Calculated properties

* ordered TiSe0.5S0.5 [Pmm2], +3.6% biaxial strain in the (010) plane: GFN1-xTB (tight binding) volume 17.8 Å³/atom